Compound	Symmetry	Case	Theory	Remark	Result
orthorhombic B1 Ba3 P1 S7	Pnma, orthorhombic	V_P (q = 0) center, P-rich	r2SCAN+rVV10	-	E_f 3.69 eV
diamond-cubic Ge	-	S_Ge-O_i	r2SCAN	-	pairing energy (positive means attraction) for S_Ge (q = +2) + O_i (q = 0) → (S_Ge-O_i) (q = +2) 0.41 eV; pairing energy (positive means attraction) for S_Ge (q = +1) + O_i (q = 0) → (S_Ge-O_i) (q = +1) 0.40 eV; pairing energy (positive means attraction) for S_Ge (q = 0) + O_i (q = 0) → (S_Ge-O_i) (q = 0) 0.39 eV
antifluorite Na2Se	-	electron self-trapping	r2SCAN+rVV10	no self-trapped carrier was found	trapping energy 0.00 eV
Y2ZnO4	C2/m	Y on Zn's site	r2SCAN with HSE06 band edges	-	unpaired electron number in the q = +1 state 0.00; unpaired electron number in the q = -1 state 0.00; unpaired electron number in the q = -2 state 1; unpaired electron number in the q = -3 state 0.00
cubic Cd1 Mg3 Te4	P-43m, cubic	Nd_Cd center	r2SCAN+rVV10 with HSE06 band edges	further charges may be stable; 4f levels left out	(0/1+) defect level above the top of the valence band 2.50 eV; (0/1+) defect level below the bottom of the conduction band 0.26 eV
rhombohedral Bi1 S3 Sc1	R3c, rhombohedral	S_i diffusion, path: the easiest	HSE06 on a learned potential's paths	-	migration barrier 0.48 eV
trigonal B1 La1 O5 Si1	P3_1, trigonal	-	r2SCAN	-	distance to the convex hull 0.0 meV per atom; cohesive energy (E_coh) 6.87 eV atom⁻¹; ρ_calc 4.64 g/cc
rhombohedral Ba4 Ca1 Sr8	R-3m, rhombohedral	(10-113) face, outermost layer Ba4 Ca1 Sr8, subsurface Ba4 Ca1 Sr8	r2SCAN	-	direction-averaged surface stress (tensile positive) -0.1 N/m
cubic Ce3 Ga1	Pm-3m, cubic	(100) face, outermost layer a half layer of Ce, subsurface CeGa	r2SCAN	-	direction-averaged surface stress (tensile positive) 1.8 N/m
tetragonal Ba1 O12 Sr3 Ti4	I4mm, tetragonal	V_Ti center	r2SCAN with HSE06 band edges	further charges may be stable; By its imaginary polar vibration the perfect crystal would distort at 0 K, and these numbers are for the undistorted form	(1+/2+) defect level above the top of the valence band 0.65 eV; (1+/2+) defect level below the bottom of the conduction band 2.69 eV; (4-/1+) defect level above the top of the valence band 1.06 eV; (4-/1+) defect level below the bottom of the conduction band 2.28 eV
C8H2Cu2O6	R-3	(02-21) surface, ending in O over 2 O (out of HCO2), HC (out of HCO2) and Cu	r2SCAN+rVV10	-	E_SS − E_V (filled surface states) 0.11 eV; surface LUMO depth below the bulk conduction band minimum 0.59 eV; direction-averaged surface stress (tensile positive) 0.3 N/m
monoclinic S3 Se1 W2	Pm, monoclinic	V_W center, site 1b at 0.49 0.5 1.0	r2SCAN+rVV10 with HSE06 band edges	further charges may be stable	unpaired electron number in the q = 0 state 0.00; unpaired electron number in the q = -1 state 1; unpaired electron number in the q = -2 state 0.00; unpaired electron number in the q = -3 state 1
ZnGe0.643Si0.357As2	I-42d, tetragonal	chemically disordered alloy	r2SCAN	-	heat of formation -0.25 eV atom⁻¹
orthorhombic Sn1 Sr1	Cmcm, orthorhombic	(010) face, outermost layer Sr, subsurface Sn	r2SCAN	-	workfunction 2.01 eV
Zn3N2	Ia-3	(111) surface, ending in 3 Zn over 6 Zn, 3 Zn and 6 N, from the bulk band edges	r2SCAN	-	EA 3.86 eV
hexagonal Al1 Si1 Sr1	P-6m2, hexagonal	(0001) face, outermost layer AlSi, subsurface Sr	r2SCAN	-	workfunction 4.60 eV
hexagonal B1 O3 P1 Sr3	P6_3/mmc, hexagonal	P_O center	r2SCAN with HSE06 band edges	further charges may be stable	ZPL energy for hole capture by the -1 charge state 1.58 eV; relaxation energy E_rel (hole capture, initial charge -1) 0.57 eV; mean energy of the phonons coupled to hole capture by a centre of charge -1 41 meV; lower-bound Huang-Rhys factor for capture of a hole by the defect with charge -1 13.8; classical barrier height E_b for nonradiative h⁺ capture at q = -1 0.46 eV; peak photon energy emitted if hole capture by the -1 charge state is radiative 1.02 eV
orthorhombic Ge2 Ru1 Sc1	Pbam, orthorhombic	(010) face, outermost layer a half layer of Ru, subsurface 2 Sc	r2SCAN	-	workfunction 3.38 eV
triclinic Ag1 Bi3 O10 P2	P1, triclinic	Bi_i center	r2SCAN with HSE06 band edges	further charges may be stable	(1+/3+) defect level above the top of the valence band 2.19 eV; (1+/3+) defect level below the bottom of the conduction band 1.53 eV
tetragonal Hf1 O4 Si1	I4_1/amd, tetragonal	La_Hf-Y_Hf	HSE06	a lower state of La_Hf–Y_Hf(+1) may be missing	total spin moment for q = +1 3 μB
orthorhombic Al2 N4 Sr3	Pnna, orthorhombic	(010) face, outermost layer a half layer of SrAl, subsurface N, from the bulk band edges	r2SCAN	-	EA -0.61 eV
cubic InAs	F-43m, cubic	Cr_i center	r2SCAN+rVV10 with HSE06 band edges	further charges may be stable	unpaired electron number in the q = +2 state 4; unpaired electron number in the q = +1 state 5
baddeleyite (ZrO2)	-	Ga_Zr-F_i	r2SCAN	-	(2-/0) defect level above the top of the valence band 1.23 eV
Ag3Ga2AlSe6	I-4	(103) surface, ending in 3 Ag over 3 Se, 3 Ag, 3 Se and GaAl2, from the bulk band edges	r2SCAN	-	EA 4.46 eV
Ba2Y(CO3)2F3	Pbcn	Y on Ba's site	r2SCAN with HSE06 band edges	further charges may be stable	(1-/1+) defect level above the top of the valence band 5.49 eV; (1-/1+) defect level below the bottom of the conduction band 1.88 eV; (3-/1-) defect level above the top of the valence band 6.28 eV; (3-/1-) defect level below the bottom of the conduction band 1.09 eV
4H-SiC	-	Si_C-F_i	HSE06	shallow levels aren't counted	highest charge state in which the defect is stable 3 e; lowest stable charge state q_min -1 e
Sc2TeS2	Immm	S vacancy	r2SCAN+rVV10 with HSE06 band edges	further charges may be stable	unpaired electron number in the q = +2 state 0.00; unpaired electron number in the q = +1 state 1; unpaired electron number in the q = 0 state 0.00
wurtzite GaN	P6_3mc, hexagonal	P_N-H_i	HSE06	-	pairing energy (positive means attraction) for P_N (q = 0) + H_i (q = +1) → (P_N-H_i) (q = +1) 0.03 eV; pairing energy (positive means attraction) for P_N (q = 0) + H_i (q = -1) → (P_N-H_i) (q = -1) 0.35 eV
orthorhombic Pu1 Si1	Pnma, orthorhombic	(100) face, outermost layer Pu, subsurface Si	r2SCAN	-	local magnetic moment of the topmost Pu atoms 5.32 μB
tetragonal Si2 Te1 Zr5	I4/mcm, tetragonal	(101) face, outermost layer Zr, subsurface Te	r2SCAN	-	workfunction 3.15 eV
CsCl-type FeCo	-	(110) face, outermost layer FeCo, subsurface FeCo	r2SCAN	-	direction-averaged surface stress (tensile positive) 2.5 N/m
tetragonal Cs2 H4 Pd1	P4_2/mnm, tetragonal	(101) face, outermost layer Cs, subsurface 2 H	r2SCAN+rVV10	-	direction-averaged surface stress (tensile positive) 0.3 N/m